(11-20)-oriented rhombohedral Al3Pd4Ti surface (space group R-3m), 10.9 Å thick film by hybrid DFT (HSE06) (remark: doubtful: it includes the strain energy of another functional's geometry) -> specific surface energy 1.4 J/m2
(100)-oriented tetragonal CaRbCsCl4 surface (space group I4mm), 10.6 Å thick film by PET-MAD-S 1.6 (machine-learned potential) -> specific surface energy 0.2 J/m2
Ta3W2Mo2 (space group P-1), (100) surface, 8.1 Å film by DFT (PBEsol) -> specific surface energy 3.4 J/m2
(10-10)-oriented trigonal In2Ti6N surface (space group P-3m1), 15.3 Å thick film by r2SCAN+D3(BJ)-ATM -> specific surface energy 1.9 J/m2
(010)-oriented monoclinic Bi3AsTe3 surface (space group P2_1/m), 4.3 Å thick film by BLYP (remark: doubtful: it includes the strain energy of another functional's geometry) -> specific surface energy 0.0 J/m2
(110)-oriented tetragonal BSi2As surface (space group I-42d), 9.0 Å thick film by hybrid DFT (HSE06) (remark: doubtful: it includes the strain energy of another functional's geometry) -> specific surface energy 1.7 J/m2
(100)-oriented monoclinic Rh2Ca2Sb surface (space group C2/c), 14.4 Å thick film by hybrid DFT (HSE06) (remark: doubtful: it includes the strain energy of another functional's geometry) -> specific surface energy 1.1 J/m2
(010)-oriented triclinic Pd13Rh2 surface (space group P-1), 11.6 Å thick film by DFT (PBEsol) -> specific surface energy 2.1 J/m2
(100)-oriented monoclinic Zn6AuPt2 surface (space group C2/m), 8.1 Å thick film by BEEF-vdW (remark: doubtful: it includes the strain energy of another functional's geometry) -> specific surface energy 1.2 J/m2
GaNbO4 (space group P2/c), (010) surface, 11.1 Å film by HISS+SOC (remark: doubtful: it includes the strain energy of another functional's geometry) -> specific surface energy 1.3 J/m2
RhCu2Al3 (space group P-3m1), (11-20) surface, 6.3 Å film by PET-OMat-S (machine-learned potential) -> specific surface energy 1.2 J/m2
(010)-oriented monoclinic Li3Cs2At5 surface (space group C2/m), 4.8 Å thick film by DFT (PBEsol) -> specific surface energy 0.1 J/m2
(11-20)-oriented η-Ti3N2 surface (space group R-3m), 6.0 Å thick film by DFT (PBEsol) -> specific surface energy 2.9 J/m2
(100)-oriented tetragonal HfNi2Ge2 surface (space group I4/mmm), 5.7 Å thick film by r2SCAN+rVV10 -> specific surface energy 2.2 J/m2
In5As2Sb3 (space group R-3m), (11-20) surface, 6.1 Å film by MACE-MPA-0 (machine-learned potential) -> specific surface energy 0.3 J/m2
(10-10)-oriented Na3As-type sodium phosphide surface, 8.5 Å thick film by PET-OMat-S (machine-learned potential) -> specific surface energy 0.7 J/m2
In4GaAs5 (space group I-4m2), (100) surface, 4.2 Å film by DFT (r2SCAN) -> specific surface energy 0.5 J/m2
MnAl2Ge (space group Cmcm), (001) surface, 3.9 Å film by PBEsol+SOC -> specific surface energy 1.8 J/m2
(100)-oriented tetragonal NbRuO4 surface (space group P-42_1m), 7.2 Å thick film by SG4 -> specific surface energy 1.5 J/m2
TaW6 (space group I4/mmm), (001) surface, 11.1 Å film by DFT-LDA (remark: doubtful: it includes the strain energy of another functional's geometry) -> specific surface energy 4.9 J/m2
PdZn3 (space group I4/mmm), (100) surface, 5.5 Å film by DFT-LDA (remark: doubtful: it includes the strain energy of another functional's geometry) -> specific surface energy 1.6 J/m2
(001)-oriented orthorhombic V3Ti surface (space group Cmcm), 10.5 Å thick film by DFT (r2SCAN) -> specific surface energy 2.3 J/m2
(010)-oriented orthorhombic InZnNO surface (space group Pmc2_1), 17.4 Å thick film by TM (remark: doubtful: it includes the strain energy of another functional's geometry) -> specific surface energy 1.7 J/m2
TiNbCN (space group I41md), (110) surface, 9.2 Å film by BEEF-vdW (remark: doubtful: it includes the strain energy of another functional's geometry) -> specific surface energy 2.9 J/m2
YbAu2 (space group I4/mmm), (110) surface, 12.9 Å film by hybrid DFT (HSE06) (remark: doubtful: it includes the strain energy of another functional's geometry) -> specific surface energy 0.6 J/m2
HfIrCuAl (space group F-43m), (110) surface, 8.8 Å film by DFT (PBEsol) -> specific surface energy 1.9 J/m2
(100)-oriented monoclinic AlGa2P3 surface (space group C2), 11.6 Å thick film by DFT (r2SCAN) -> specific surface energy 1.0 J/m2
(100)-oriented orthorhombic ZnCd2Mg2S5 surface (space group Imm2), 4.0 Å thick film by DFT (PBEsol) -> specific surface energy 0.4 J/m2
(100)-oriented tetragonal Mg2BaSi2 surface (space group I4/mmm), 13.8 Å thick film by HSEsol (remark: doubtful: it includes the strain energy of another functional's geometry) -> specific surface energy 1.0 J/m2
(110)-oriented Heusler InPd2Sc surface (space group Fm-3m), 9.2 Å thick film by rVV10 -> specific surface energy 1.3 J/m2
(001)-oriented orthorhombic Cu3Ni surface (space group Pmmn), 8.6 Å thick film by DFT (PBEsol) -> specific surface energy 1.8 J/m2
(010)-oriented monoclinic InRbP surface (space group C2/m), 8.3 Å thick film by hybrid DFT (HSE06) -> specific surface energy 0.4 J/m2